1. gaseous S2Cl2⁻, doublet, anion of: disulfur dichloride: ωB97X-D3(BJ) length of the shortest S-Cl bond 2.126 Å, maximum S–Cl bond length 2.699 Å, sulfur–sulfur distance 1.927 Å